CrAs2 (space group Pnn2, orthorhombic), neutral Cu interstitial, 36 atoms/cell | DFT (LDA) (remark: doubtful: the moment doesn't fit the electron count, so bands are partly filled on this k-mesh) | total spin moment m_s of the cell: 0.552 μB | largest single-site spin moment (m_max): 2.051 μB